1. Cd2Mn3O8 [P63mc], neutral Cd monovacancy (6-fold site), pure-element reservoirs, 26-atom supercell: PBE E_f 3.5 eV
2. InLiO [P4/mmm], neutral O vacancy, under -1.5% of biaxial strain in the (001) plane (on the ordered crystal's own axes), 24-atom cell, from the pure elements: PBEsol E_f 1.9 eV
3. AgAsS2 [R-3], neutral Ag interstitial, 24-atom cell, from the pure elements: PBE (remark: doubtful: it includes the strain energy of another functional's geometry) E_f 1.2 eV
4. Cu2In2S3Se [C2], neutral Se-on-S antisite (site 2 of 2), pure-element reservoirs, 32-atom supercell: PBEsol E_f 0.3 eV
5. BeSe [P63mc], neutral Be vacancy, under -3% of biaxial strain in the (0001) plane, 36-atom cell, Se-rich: PBE (remark: doubtful: it includes the strain energy of another functional's geometry) E_f 1.5 eV
6. GaAl3As3Sb [R3m], neutral As-on-Al antisite, 32-atom cell, from the pure elements: PET-MAD-S 1.6 (machine-learned potential) E_f 2.2 eV
7. Ga5AlP6 [P3m1], neutral Ga monovacancy (site 1 of 5), pure-element reservoirs, 48-atom supercell: MACE-MPA-0+D3(BJ) (machine-learned potential) E_f 3.2 eV
8. BiIn3O6 [R3], neutral In monovacancy (site 3 of 3), pure-element reservoirs, 30-atom supercell: PBE (remark: doubtful: it includes the strain energy of another functional's geometry) E_f 4.9 eV
9. SnSi3C4 [P-43m], neutral Sn monovacancy, pure-element reservoirs, 64-atom supercell: LDA E_f 5.7 eV
10. SnSiO4 [Cmmm], neutral Si monovacancy, 24-atom supercell at +1.5% (001) epitaxial strain ({001} in tetragonal indexing), pure-element chemical potentials: PBEsol E_f 13.5 eV
11. SrCuP [P63/mmc], neutral P vacancy, 24-atom cell, from the pure elements: PBEsol E_f 3.7 eV
12. LiCu2P2 [I4/mmm], neutral Cu-on-P antisite, pure-element reservoirs, 25-atom supercell: PBEsol (remark: doubtful: it includes the strain energy of another functional's geometry) E_f 1.4 eV
13. 2H-silicon carbide, neutral C-on-Si antisite, 36-atom cell, Si-rich growth conditions: PBE (remark: doubtful) E_f 4.1 eV
14. SnGeSi [P3m1], neutral O interstitial, 24-atom cell, from the pure elements: optB88-vdW (remark: doubtful: it includes the strain energy of another functional's geometry) E_f -2.2 eV
15. YNbO4 (yttrium niobate) [P2/c], neutral interstitial H, pure-element reservoirs, 24-atom supercell: SevenNet-0 (machine-learned potential) E_f 1.1 eV
16. CdZn3S4 [P-43m], neutral Zn-on-Cd antisite, pure-element reservoirs, 32-atom supercell: PBE E_f -0.4 eV
17. LiAgTa2O6 [R3], neutral Ta monovacancy (site 1 of 2), pure-element reservoirs, 40-atom supercell: MACE-MPA-0 (machine-learned potential) E_f 13.0 eV
18. ZrTiSiGe [Pm], neutral C interstitial, 32-atom cell, from the pure elements: PET-OMat-S (machine-learned potential) E_f 1.8 eV
19. HfTiN [Pmn21], neutral Hf-on-Ti antisite, pure-element reservoirs, 24-atom supercell: r2SCAN (remark: doubtful: it includes the strain energy of another functional's geometry) E_f 0.0 eV
20. VNbSe4 [P-6m2], neutral Nb vacancy, 24-atom cell, from the pure elements: PET-OMat-S (machine-learned potential) (remark: doubtful: it includes the strain energy of another functional's geometry) E_f 4.1 eV
21. half-Heusler ScNiSb, neutral Sc interstitial, pure-element reservoirs, 24-atom supercell: PET-OMat-S (machine-learned potential) E_f 2.2 eV
22. Sn2S3Te [P3m1], neutral Sn vacancy (next to 6 S), 24-atom cell, from the pure elements: LAK (remark: doubtful: it includes the strain energy of another functional's geometry) E_f 2.7 eV
23. SnGeO2 [P4/nmm], neutral Sn-on-Ge antisite, pure-element reservoirs, 32-atom supercell: LDA (remark: doubtful: it includes the strain energy of another functional's geometry) E_f -0.5 eV
24. β-MgCl2 [P-3m1], neutral Cl interstitial, under +1% of biaxial strain in the (0001) plane, 72-atom cell, Mg-rich: SevenNet-0+D3(BJ) (machine-learned potential) E_f 4.0 eV